crystal; symmetry; case; method; remark; result
gas-phase dissociation SiMeCl3⁻ → SiCl3 + CH3⁻; -; -; ωB97M-V//ωB97X-D3(BJ); not checked against measurements; 0 K dissociation energy 4.25 eV
non-crystalline InGaZnO4; -; "O atom (bonded to 3 In and 1 Ga; 3.99 Å from the defect) at an O vacancy holding one H (charge +1; as H on metal; the missing O was bonded to 1 In and 2 Ga; nearest metals Ga at 1.9 Å, Ga at 2.1 Å, In at 2.3 Å, Zn at 2.8 Å and Zn at 3.1 Å)"; HSE06 on r²SCAN geometries; "such values missed their lab check; a learned potential made the glass; includes a lasting rearrangement of the glass"; ¹⁷O quadrupole coupling C_Q (eQV_zz/h) 3.71 MHz
H_i defect in amorphous In-Ga-Zn oxide, cation ratio In:Ga:Zn = 1:4:1; -; q = -1, H–In = 1.85 Å, H–Ga = 1.86 Å, nearest O at 2.35 Å from H; r2SCAN meta-GGA; "a learned potential made the glass; this method's wavenumbers just missed their lab check"; "highest-frequency H vibrational mode (harmonic) 1532 cm-1; net Bader charge of H -0.48 e"
Cl-terminated Si0.5Ge0.5(100)-(2×1) with one Cl per dimer atom; -; etch step (*Ge)2(*GeCl)SiCl + HCl(g) → (*Ge)(*GeCl)SiCl2 + *GeH (HCl breaking the Si-Ge back bond), Si site with initial bond lengths Si-Cl 2.04 Å and Si-Ge 2.38, 2.39, 2.46 Å, breaking the 2.38 Å bond, 1.22 nm² cell; HSE06-D3(BJ)//r²SCAN+rVV10; "r2SCAN+rVV10 missed its lab check on barriers; one random arrangement of the alloy"; "intrinsic activation barrier (referenced to the adsorbed reactants) 1.75 eV; ΔE_TS vs. isolated reactants 1.57 eV; reverse activation energy 1.23 eV; effective activation energy E_a,eff (greatest rise from any state to any later state) 1.75 eV"
pristine Ru(0001); -; C atom (bonded to 2 H, C and S) of intact adsorbed BuSH, adsorbate coverage of 0.99 per nm²; RPBE ΔSCF on r²SCAN+rVV10 geometries; "its lab check passed, but had no case like this; at best metastable, as a reacted form is lower"; E_B(C 1s) (E_F = 0, calibrated to one experimental line) 284.91 eV
amorphous Si2N2O with 1.7 NH2, 3.4 OH and 3.4 NH per nm²; -; reaction O-H* + SiMe3(NMe2) → O-SiMe3* + HNMe2 (SiMe3(NMe2) = (dimethylamino)trimethylsilane), 1.18 nm² cell; optB88-vdW//r²SCAN+rVV10; "not checked against measurements; its edge-sharing tetrahedra may be unusually reactive; one patch of a glass that a learned potential made; the slab has a lower form"; "reaction energy before product desorption, relative to the separated reactants -1.46 eV; overall reaction energy, separated reactants to separated products -1.01 eV; ΔE_des (gaseous product) 0.45 eV"
gaseous SiH; -; name: silylidyne radical; r²SCAN-D4//ωB97X-D3(BJ); this method's mean absolute error is over its lab check's limit; electron affinity (adiabatic) 1.46 eV
atomic Cl adsorbed on θ-TaN(0001), with a full layer of NH in the places of the next N; -; 1.12 adsorbates per nm²; r²SCAN+rVV10; an idealized termination; "total Bader charge summed over the adsorbate atoms, net of nuclear charge -0.76 e; work function shift upon adsorption 2.42 eV; absolute Hirshfeld spin moment of the adsorbate 0.02 μ_B"
reaction Co(acac)3(g) + 1/2 Si2H6(g) → CoSi(s) + 9/4 CH3CHCHC(CH3)O(g) + 15/4 CO(g) + 3 H2(g); -; acac: acetylacetonate; ωB97M-V with measured sublimation enthalpies and rev-vdW-DF2's formation energy of the solid; this method missed its lab check; reaction enthalpy at 298 K 2.73 eV
gaseous RuF(OH)⁻; -; quartet, anion of: fluoro(hydroxo)ruthenium; ωB97X-D3(BJ); -; "net Hirshfeld charge on the Ru atom -0.12 e; net Hirshfeld charge on the F atom -0.46 e; Hirshfeld charge of the hydroxo ligand -0.42 e; Hirshfeld spin population on the Ru atom 2.75; Hirshfeld spin population on the F atom 0.12; OH ligand Hirshfeld spin population 0.14"
Al7BN8; #8; C in an interstitial position, ordered phase of the alloy; r2SCAN meta-GGA; -; "Bader charge on C for defect charge state q = +4 1.17 e; Bader charge on C for defect charge state q = +2 0.62 e; Bader charge on C for defect charge state q = 0 -0.62 e; Bader charge on C for defect charge state q = -1 -1.26 e; Bader charge on C for defect charge state q = -2 -1.80 e"
Nb–Cd pair (neutral atoms, isolated); -; collision: head-on, energy: CM frame, electronic state: lowest found; scalar-relativistic Hartree-Fock; not checked against measurements; "r_min(E = 1000 eV) 0.695 angstrom; r_min(E = 3000 eV) 0.4916 angstrom"
CH3C(CH3)O adsorbed on Rh(111); -; -; rev-vdW-DF2; this method missed its lab check on binding energies; "ΔG_ads (harmonic approximation, 200 °C, 10 Pa) 0.48 eV; ΔG_ads (harmonic approximation, 300 °C, 10 Pa) 0.76 eV; ΔG_ads (harmonic approximation, 400 °C, 10 Pa) 1.05 eV"
cubic yttrium(III) oxide; #206; Y-site Ru, Wyckoff 8a site, 6-fold coordinated by O, mean neighbour distance 2.28 Å; HSE06 hybrid DFT; "less sure for a partly filled d or f shell; the host's gap may be too narrow"; "(+/2+) double donor level above the valence band 1.84 eV; (+/2+) double donor level below the conduction band 3.81 eV; (0/+) donor level above the valence band 2.88 eV; (0/+) donor level below the conduction band 2.77 eV; (−/0) acceptor level above the valence band 3.83 eV; (−/0) acceptor level below the conduction band 1.83 eV"
transition state in the aqueous cleavage of the Ge-Ge bond of Ge(GeH3)3-GeH3 (a cluster model of germanium) by HF; -; "3 further explicit waters, etchant at 1 mol/L, direct path with no adduct; at this point: Ge-F forms, Ge-Ge breaks and 4 H transfers"; ωB97M-V/SMD//B3LYP-D4; -; "Wiberg index of the scissile Ge–Ge bond to the leaving group 0.07; charge of the central Ge in Knizia's intrinsic atomic orbital scheme 0.43 e; leaving Ge atom charge (IAO) -0.24 e; forming-bond Ge–F Wiberg index 0.51"
α-AlF3(01-12) at its fivefold site; -; reaction Al* + 3 F* + 3 H(Me2amd)(g) → Al vacancy + Al(Me2amd)3(g) + 3 HF(g) (Me2amd = N,N'-dimethylacetamidinate) at a top Al atom (originally bonded to 5 F), 1.92 nm² cell; r²SCAN+rVV10; this method missed its lab check on which materials etch; net reaction energy per atom removed 6.63 eV
glassy HfAl2O5; -; reaction Al-O + NH3 → Al-NH2 + H-O of one molecule with one Al-O bond, one bond chosen for a low-lying TS, d(Al–O) = 1.8 Å, ∠Al–O–Al = 120° and 131° from this bond, 4 O on the attacked Al, 3 Al on the leaving O; transition-state theory on r²SCAN+rVV10; "not checked against measurements; a learned potential made the glass; other bonds change too; may be several orders of magnitude too high; the search is unsure in glasses with a metal; includes the molecule's move from another atom, where it may react more easily; no tunnelling or back reaction"; log10 of the rate constant in s⁻¹ from the pre-reaction complex at 25 °C 10.0
aqueous Si–N cleavage intermediate of Si(OH)3-NHSi(CH3)3 (cluster model for SiCN) with HF2⁻ as the attacking species; -; "3 further explicit waters, etchant at 1 mol/L, associative path; at this point: adduct"; ωB97M-V/SMD//B3LYP-D4; -; "Wiberg index of the scissile Si–N bond to the leaving group 0.43; charge of the central Si in Knizia's intrinsic atomic orbital scheme 1.89 e; leaving N atom charge (IAO) -0.93 e; Wiberg bond index of the newly formed Si–F bond 0.50"
copper (110) surface, bare before adsorption, with 1.4 × 10¹⁴ Cl atoms/cm² adsorbed; -; 0.72 nm² slab cell; r²SCAN+rVV10; this method missed its lab check on level shifts; "vacuum level relative to the Fermi level 5.02 eV; Δφ vs. the unmodified surface 0.47 eV"
beta-trisilicon tetranitride; #176; N-site O paired with a vacancy on the Si sublattice, charge -3, on the N site with 3 Si at 1.73 Å, atom: N with 2 Si at 1.61 to 1.62 Å, 1.9 Å from the defect; r²SCAN ΔSCF; such values missed their lab check; "N 1s binding energy shift with respect to the corresponding site in the pristine bulk -4.13 eV; N 1s XPS chemical shift vs. the mean of all nitrogen sites in the defect-free crystal -4.03 eV; N 1s initial-state CLS vs. the equivalent site in defect-free bulk -3.98 eV; final-state contribution to the N 1s core-level shift relative to the same site in the perfect crystal -0.15 eV"
LaPd2Si2; #139; -; HSE06 hybrid DFT; not checked against measurements; "areal ballistic conductance for transport normal to the (001) plane 0.737 ×10¹⁵ S/m²; areal ballistic conductance for transport normal to the (100) plane 0.522 ×10¹⁵ S/m²; areal ballistic conductance for transport normal to the (110) plane 0.507 ×10¹⁵ S/m²; areal ballistic conductance for transport normal to the (101) plane 0.581 ×10¹⁵ S/m²; areal ballistic conductance for transport normal to the (111) plane 0.540 ×10¹⁵ S/m²; average Sharvin conductance per unit area over all plane orientations 0.612 ×10¹⁵ S/m²"
gallia; #12; β-Ga2O3 structure, b < c < a, β = 104°, uniaxial tensile stress along [010]; r2SCAN meta-GGA; -; "stored elastic energy at 1% elongation 0.8 meV atom⁻¹; stored elastic energy at 2.5% elongation 5.3 meV atom⁻¹; stored elastic energy at 5% elongation 20.4 meV atom⁻¹; stored elastic energy at 7.5% elongation 43.2 meV atom⁻¹"
alpha-Al2O3; R-3c; interstitial H next to interstitial H, charge +2, atom: Al with 6 O at 1.80 to 2.02 Å, part of the defect; r2SCAN meta-GGA; -; "ground-state q_Bader(Al) 2.49 e; Al Bader charge variation ΔQ with respect to the perfect lattice -0.02 e"
hafnium dioxide; #137; Hf-site Nb; DD-RSH-CAM; "less sure for a partly filled d or f shell; this method missed its lab check"; "(0/+) donor level above the valence band 4.60 eV; (0/+) donor level below the conduction band 2.72 eV; (−/0) acceptor level above the valence band 5.06 eV; (−/0) acceptor level below the conduction band 2.25 eV"
Hf(NEtMe)4 adsorbed on fluorinated monoclinic ZrO2(-111), with 18.0 F per nm²; -; coverage 0.75 per nm², intact; r²SCAN+rVV10; "not checked against measurements; partly dissociated, with a bond stretched by over 18%; the surface is metastable, as it has a lower form; a bond of the surface opens"; adsorption energy (negative if bound) -1.61 eV
wurtzite aluminium nitride; #186; Al-site Ge paired with a N interstitial, charge -2, atom: Al with 5 N at 1.85 to 2.03 Å, 2.0 Å from the defect; PBEsol ΔSCF on r²SCAN geometries; such values missed their lab check, which had only other elements; Al 2p XPS chemical shift relative to the defect-free host -1.35 eV
Zn in place of one Co atom in the top plane of the ferromagnetic Co(0001) surface; -; -; rev-vdW-DF2; this method missed its lab check on pure metals; "formation energy of substitutional Zn on the Co site, referenced to solid Zn and ferromagnetic solid Co -0.57 eV; segregation energy relative to the equivalent site 4.0 Å below the surface (negative if this site is favored) -0.72 eV"
bare W(110) surface; -; "reaction AlEt3 → AlEt2* + Et* (AlEt3 = triethylaluminium) at a full inhibitor layer of aniline (bound by aniline → C6H6N* + ½ H2; 2.0 per nm²), cell footprint 1.48 nm², gas pressure set to 10 Pa"; transition-state theory on rev-vdW-DF2//r²SCAN+rVV10; "not checked against measurements; with estimated vibrations"; "Arrhenius E_a of the reaction from the adsorbed state at 250 °C 0.49 eV; log10[k(250 °C)/s⁻¹] for the adsorbed precursor state reacting 8.4; log10 of the reverse rate constant in s⁻¹ at 250 °C 2.9; log10 of the reactive sticking probability at 250 °C 0.0"
gaseous Sc(SiH3)Cl2; -; name: dichloro(silyl)scandium; ωB97X-D3(BJ); -; "Sc-Si internuclear distance 2.680 angstrom; center-to-ligand Sc-Cl separation 2.272 angstrom; θ_Cl-Sc-Cl 129 deg; minimum Cl-Sc-Si angle 115 deg; largest Cl–Sc–Si bond angle 116 deg"
NH3 adsorbed on Si(111), with one CH3 on each top Si atom; -; coverage 0.87 per nm², intact; HSE06-D3//r²SCAN+rVV10; not checked against measurements; adsorption energy (negative if bound) -0.13 eV
Zn–Kr pair (neutral atoms, isolated); -; collision treated classically, repulsive wall only, lowest state found, as a function of relative translational energy; scalar-relativistic r²SCAN; not checked against measurements; "transport cross section at 100 eV 3.97 Å²; transport cross section at 300 eV 2.43 Å²; transport cross section at 1000 eV 1.37 Å²; transport cross section at 3000 eV 0.708 Å²"
Ta–Os pair (neutral atoms, isolated); -; collision: head-on, energy: CM frame, electronic state: lowest found; scalar-relativistic PBE0; "not checked against measurements; lacks spin-orbit coupling, which matters here"; "r_min(E = 1 eV) 1.671 angstrom; r_min(E = 3 eV) 1.634 angstrom; r_min(E = 10 eV) 1.539 angstrom; r_min(E = 30 eV) 1.395 angstrom; r_min(E = 100 eV) 1.188 angstrom"